CuInSSe [No. 24] by CHGNet 0.3.0 (machine-learned potential) → volume per atom 23 Å3/atom
HfIr₂Ga [No. 139] by DFT-LDA → heat of formation -0.8 eV per atom
Fe₂Pd [No. 65] by vdW-DF2 → density of states within about 0.2 eV of the Fermi energy 1.108 states/eV per atom, degree of spin polarisation around E_F -75.43 %, largest local magnetic moment (spin contribution) 2.810 μ_B
Zr₂N₂Te [No. 194] by DFT (r2SCAN) → volume per atom 17 Å3/atom
Ge3Sn6C [R3m] by PET-OMAD-S (machine-learned potential) (remark: without LO-TO splitting) → highest Γ-point phonon frequency 514 cm^-1
NaHSeO₄ [No. 82] by DFT (PBEsol) → electron effective mass 0.53 mₑ
Nb₃HfCN₃ [No. 107] by AM05 → density of states within about 0.2 eV of the Fermi energy 0.470 states/eV per atom
ScTiP [No. 129] by rVV10 (remark: doubtful: it includes the strain energy of another functional's geometry) → heat of formation -1.1 eV per atom